optB86b-vdW on r2SCAN geometries run on TiSi2 [Cmcm], In dopant on a Si site, the lowest of the inequivalent sites (remark: not checked against measurements) finished: solution energy (against bulk In and bulk Si) = 1.31 eV
r²SCAN run on bixbyite Y2O3, defect pair of a F dopant on an O site and a Si dopant on an Y site, charge 0, on the Y site with 6 O at 2.25 to 2.33 Å finished: Bader charge of O (one atom 1.9 Å from the defect's centre) = -1.59 e, Bader charge of O (one atom 2.1 Å from the defect's centre) = -1.59 e, Bader charge of O (one atom 2.2 Å from the defect's centre) = -1.59 e, Bader charge of O (one atom 2.7 Å from the defect's centre) = -1.42 e, Bader charge of O (one atom 2.8 Å from the defect's centre) = -1.43 e, Bader charge of Y (one atom 3.3 Å from the defect's centre) = 2.22 e
transition-state theory with Eckart tunneling on r2SCAN-D4//ωB97X-D3(BJ) run on the gas-phase ligand exchange PtH2(CH3)Cp + AlH3 → PtH3Cp + AlH2(CH3) (remark: not checked against measurements; one step's saddle wasn't found in DFT) finished: log10 of the rate constant in cm³ molecule⁻¹ s⁻¹ (100 °C, high-pressure limit) = -16.4, log10 of the rate constant in cm³ molecule⁻¹ s⁻¹ (200 °C, high-pressure limit) = -15.8, log10 of the rate constant in cm³ molecule⁻¹ s⁻¹ (300 °C, high-pressure limit) = -15.4, log10 of the rate constant in cm³ molecule⁻¹ s⁻¹ (400 °C, high-pressure limit) = -15.0
HSE06-D3(BJ)//r2SCAN+rVV10 run on bare Ge(111), with adatoms and rest atoms (2×2), etch step CH3Cl(g) → CH3 (on 1 Ge) + Cl (on 1 Ge) (CH3Cl breaking its C-Cl bond), 1.66 nm² cell (remark: not checked against measurements) finished: adsorption energy before reaction (negative if bound) = -0.41 eV, reaction energy (from the separated reactants to the product) = -2.12 eV